Computed values

one Ga atom on free-standing nanoporous graphene with a pore made by removing one carbon hexagon, its 6 rim atoms replaced by N by RPBE on r²SCAN+rVV10 geometries (remark: not checked against measurements; leaving the opening costs more) => out-of-plane migration barrier through the layer from the landing site 0.09 eV
first transition state in the aqueous cleavage of the Si-O bond of SiH2(OSiH3)-OSiH3 (a cluster model of hydrogen silsesquioxane) by water (helped by H3PO4), 3 further explicit waters, etchant at 1 mol/L, associative path; at this point: Si-O forms and 3 H transfers by B3LYP-D4/C-PCM => d(Si–O) for the bond to the leaving group 1.847 Å, magnitude of the imaginary wavenumber 360 cm-1, d(Si–O) of the forming bond 1.825 Å, attack angle relative to the bond to the leaving group 176 °
first transition state in the aqueous cleavage of the Si-Si bond of SiH(GeH3)2-SiH3 (a cluster model of SiGe) by OH⁻, 3 further explicit waters, etchant at 1 mol/L, associative path; at this point: Si-O forms by B3LYP-D4/C-PCM => r(Si–Si_leaving) 2.333 Å, magnitude of the imaginary wavenumber 112 cm-1, d(Si–O) of the forming bond 2.394 Å, attack angle relative to the bond to the leaving group 79 °
intermediate in the aqueous cleavage of the Si-O bond of Si(OH)2-O in the ring Si(OH)2O(Si(OH)2O)3 (a cluster model of SiO2) by water (helped by H3PO4), 3 further explicit waters, etchant at 1 mol/L, associative path; at this point: adduct by B3LYP-D4/C-PCM => d(Si–O) for the bond to the leaving group 1.723 Å
gas-phase ligand exchange Cu(iPr-amd) + AlH3 → CuH + AlH2(iPr-amd), iPr-amd: N,N'-diisopropylacetamidinate by ωB97M-V//ωB97X-D3(BJ) (remark: not checked against measurements) => enthalpy change from reactants to products at 298 K -150.1 kJ mol⁻¹, ΔG_rxn (100 °C, 1 bar) -145.9 kJ mol⁻¹, ΔG_rxn (200 °C, 1 bar) -144.9 kJ mol⁻¹, ΔG_rxn (300 °C, 1 bar) -143.9 kJ mol⁻¹, ΔG_rxn (400 °C, 1 bar) -143.0 kJ mol⁻¹
Ga1 In1 O4 Zn1 (No. 10), complex formed by antisite Zn on the Ga sublattice and a substitutional Al impurity at the Ga site, Ga and Zn ordered in rows, charge 0, spin 1/2, about Cs symmetry, nucleus: O with 1 Al at 1.93 Å and 3 Zn at 1.99 to 2.00 Å, 2.51 Å from the atom with the most spin by r²SCAN on HSE06 geometries => quadrupolar coupling constant χ of oxygen-17 -3.02 MHz, Voronoi spin population of the atom 0.119 electrons
CH2C(C)C(C)CH2 adsorbed on Ru(0001) already carrying 3.9 O adatoms per square nanometre, slab cell with a surface area of 1.02 nm² by rev-vdW-DF2 (remark: the layer rearranges into a higher form than its reference, and a lower one may exist) => net Bader charge of the adsorbate -0.96 e, adsorption-induced work function shift Δφ -0.48 eV, largest harmonic frequency of the adsorbed species 3136 cm-1
gaseous GeCl2(PMe3) by PBE0-D3(BJ) => d(Ge-Cl), centre to ligand 2.271 Å, d(Ge-P), centre to ligand 2.477 Å, q_IAO of the central Ge 0.34 e, q(Ge) of the central atom from Bader analysis 0.97 e
otherwise H-saturated Si(110), reaction Si2H5* → SiH* + SiH4(g) (elimination from an adsorbed fragment; the group's SiH3 leaves with one of its own H atoms) at two bonded surface atoms (Si-Si2H5 and Si-H), in-plane supercell area 1.25 nm² by ωB97M-V//r²SCAN+rVV10 (remark: not checked against measurements) => reaction energy ΔEr to the isolated products 2.22 eV
2-atom Sb cluster on bare NiSi(010), in the setting Pnma, whose b is the shortest axis, lowest-energy structure found, surface reactions included by RPBE (remark: the same calculation in r2SCAN+rVV10 missed its lab check; may include a change of the surface itself; it reacts with the surface, and a lower structure may well be missing; the thin slab distorts; the surface is metastable, as it has a lower form) => energy gain per atom on clustering of isolated adatoms (positive if clustering is favourable) 0.05 eV, binding energy per atom relative to free atoms (positive = bound) 3.19 eV
amorphous oxide of In and Zn in the atomic ratio 1:1, O atom (bonded to 1 In and 2 Zn; 2.88 Å from the defect) at interstitial H (charge +1; as a hydroxyl; nearest metals Zn at 2.5 Å, Zn at 2.5 Å, In at 2.8 Å, In at 2.9 Å and In at 3.1 Å) by DFT (r2SCAN) (remark: such values missed their lab check; a learned potential made the glass) => ¹⁷O NMR quadrupolar coupling parameter C_Q 4.38 MHz, EFG asymmetry parameter η 0.78
Ru(CO)5(g) + 6 Al(C2H5)3(g) → RuAl6(s) + 9 C2H4(g) + 9 C2H6(g) + 5 CO(g) by optB88-vdW//rev-vdW-DF2 (remark: this method missed its lab check, putting depositions too far uphill) => ΔE_rxn (electronic) 3.06 eV, reaction Gibbs energy at 200 °C with all gaseous species at partial pressures of 1 bar -7.16 eV, reaction Gibbs energy at 300 °C with all gaseous species at partial pressures of 1 bar -9.14 eV, reaction Gibbs energy at 400 °C with all gaseous species at partial pressures of 1 bar -11.07 eV